DFT results

At the PBEsol+SOC level, Eu2FeH6 [Fm-3m] (biaxial ε∥ = +1%, (001) plane) shows a magnetization M of 1.5 μB per atom.

According to WC, RuAu5 [Cmmm] has a magnetization M of 0.2 μB per atom.

According to PBEsol, VTi2Se6 [R-3] has a magnetization M of 0.1 μB per atom.

According to LDA, FeN4 [P-1] has a magnetization M of 0.0 μB per atom.

At the SOGGA11-X level, VSeBr [P21/m] shows a magnetization M of 0.7 μB per atom.

At the HISS level, ZrTaFe2 [P4/mmm] (cell parameters taken from ZrTaRu2) shows a magnetization M of 0.9 μB per atom.

At the HISS level, CuCo5 [P-62m] shows a magnetization M of 1.6 μB per atom.

According to HSE06, ordered MnIn0.5Al0.5 [P4/mmm] has a magnetization M of 2.0 μB per atom.

At the rev-vdW-DF2 level, MnReIr10 [C2/m] shows a magnetization M of 0.2 μB per atom.

At the HSE06 level, Ti2CuZn [Cmmm] shows a magnetization M of 0.5 μB per atom.

According to vdW-DF2, SrCaMnSeO6 [I-4] (remark: not the ground state) has a magnetization M of 0.3 μB per atom.

At the v2-sregTM level, CaFeO3 [Pm-3m] (on the lattice of BaFeO3) shows a magnetization M of 0.7 μB per atom.

At the PBEsol level, CrGeS2 [R-3m] (remark: not the ground state) shows a magnetization M of 0.7 μB per atom.

According to PBEsol, Sc2Mn2NiRh3 [Fmmm] has a magnetization M of 1.1 μB per atom.

According to LDA, Fe3Ni [P63/mmc] (remark: not the ground state) has a magnetization M of 2.2 μB per atom.

According to r2SCAN, MnCoGa [I4mm] has a magnetization M of 1.7 μB per atom.